MoSi$_{2}$ (molybdenum silicide) in I4/mmm, No. 139, diffusion of interstitial P, on the way P takes a site of Si and pushes that atom out, at the highest saddle for diffusion in three dimensions, P next to 2 Si and 4 Mo, host Si displaced off the lattice sites
functional: r²SCAN
ħω of P (softer of two modes perpendicular to the path, fixed host): 57 meV
upper local-mode energy ħω_⊥ of phosphorus transverse to the path (frozen host): 58 meV